Computed values

We ran ωB97M-V//r²SCAN+rVV10 on the etch reaction AlF3(s) + 2 CH3CN(g) → AlF3(CH3CN)2(g) of AlF3 (bulk) [R-3c] (remark: only r2SCAN+rVV10 has a lab check's verdict) and found that its ΔE_overall per atom removed is 1.43 eV.
When the H(i)–V(C) complex in 4H-SiC [P63mc, no. 186] (4H polytype, charge 0, spin 1/2, on the quasi-cubic site of C, about Cs symmetry, nucleus: Si with 1 H at 1.56 Å and 3 C at 1.86 to 1.88 Å, 3.26 Å from the atom with the most spin) is calculated with PBEsol on HSE06 geometries (remark: the isotropic part lacks core polarization), the isotropic hyperfine interaction with the ²⁹Si nucleus is -138 MHz and the ²⁹Si anisotropic hyperfine parameter b (with A∥ = a + 2b) is -19.3 MHz.
We ran B2GP-PLYP-D3(BJ)//ωB97X-D3(BJ) on dissociative ionization of gaseous TeHI into TeI + H⁺ + 2 e⁻ by electron impact (remark: not checked against measurements) and found that its thermochemical threshold Eth(0 K) is 15.99 eV.
We ran r²SCAN on S located at the Σ5 (001) twist grain boundary of fcc Ir (one solute atom per 0.74 nm²) (remark: not checked against measurements) and found that its solute segregation energy at the fracture surface, lowest-energy site of both surfaces, relative to a substitutional site in bulk Ir (negative means attraction to the surface) is -5.54 eV.
When the reaction GeH4(g) → GeH3* + H* (dissociative adsorption) at the two atoms of one dimer (bare Ge and bare Ge) on clean Ge(001)-2×1 (2.56 nm² cell) is calculated with HSE06-D3(BJ)//r²SCAN+rVV10 (remark: r2SCAN+rVV10 missed its lab check on barriers), the energy barrier measured from the adsorbed state is 0.72 eV, the transition-state energy relative to the separated reactants is 0.22 eV, the reverse barrier is 1.91 eV and the effective energy barrier (largest climb from any state to any later state on the path) is 0.72 eV.
We ran transition-state theory on rev-vdW-DF2//r²SCAN+rVV10 on the reaction O-H* + Si(OEt)4 → O-Si(OEt)3* + EtOH (first ligand exchange) on amorphous SiO2 with 4.1 OH per nm² (1.45 nm² cell) (remark: r2SCAN+rVV10 missed its lab check on barriers; one patch of a glass that a learned potential made) and found that its common logarithm of the rate constant in s⁻¹ for the adsorbed reactant to cross the barrier at 100 °C is -5.0, its common logarithm of the rate constant in s⁻¹ for the adsorbed reactant to cross the barrier at 200 °C is -1.3, its common logarithm of the rate constant in s⁻¹ for the adsorbed reactant to cross the barrier at 300 °C is 1.2 and its common logarithm of the rate constant in s⁻¹ for the adsorbed reactant to cross the barrier at 400 °C is 2.9.
We ran rev-vdW-DF2 on an adlayer of SiH on Mo(321) (1.11 nm² cell) (remark: at best metastable in rev-vdW-DF2) and found that its electron work function at a surface coverage of 16.2 nm⁻² is 4.38 eV and its average QTAIM (Bader) charge per adsorbate at 16.2 nm⁻² is -0.11 e.
We ran ωB97M-V//r²SCAN+rVV10 on the reaction Ru(tmm)(CO)3 → Ru(tmm)(CO)2* + CO (Ru(tmm)(CO)3 = tricarbonyl(trimethylenemethane)ruthenium) at a full inhibitor layer of ethanol (bound by EtOH + OH* → C2H5O* + H2O; 4.1 per nm²), less one molecule per cell, on amorphous TiO2 with 4.1 OH/nm² (1.46 nm² cell) (remark: not checked against measurements; one patch of a glass that a learned potential made) and found that its E(adsorbed products) − E(separated reactants) is 0.51 eV and its reaction energy from the separated reactants to the separated products is 0.79 eV.
We ran rev-vdW-DF2 on W-site Pt in free-standing 2H-WSe2 single layer (remark: not checked against measurements) and found that its neutral defect formation energy E_f with respect to fcc platinum and bcc tungsten is 3.56 eV.
When the gas-phase dissociative ionization e⁻ + Fe(dmbd) → Fe + dmbd⁺ + 2 e⁻ (dmbd: 2,3-dimethylbutadiene) is calculated with B2GP-PLYP-D3(BJ)//ωB97X-D3(BJ) (remark: not checked against measurements), the thermochemical threshold Eth(0 K) is 9.01 eV.
When W at the Σ5 (310)[001] symmetric tilt grain boundary in fcc Cu (one solute atom per 0.81 nm²) is calculated with r²SCAN (remark: not checked against measurements), the segregation energy to the free surface, referenced to a substitutional solute in bulk Cu, without solute migration to another surface site after cleavage (negative favours segregation) is 0.91 eV.
When dissociation of adsorbed CH3Br into CH3* and Br* on Si-terminated C54 TiSi2(111) is calculated with r²SCAN+rVV10//rev-vdW-DF2 (remark: not checked against measurements), the ΔE of reaction with adsorbates at infinite separation is -1.37 eV.